Simulation summary

(110) Nb8W surface (No. 139), thickness t = 20.8 Å
functional: r²SCAN+SOC
density of states within about 0.2 eV of the Fermi level: 1.239 states/eV per atom

(110) PtAuAg2 surface (No. 25), thickness t = 6.9 Å
functional: vdW-DF-cx
density of states within about 0.2 eV of the Fermi level: 0.347 states/eV per atom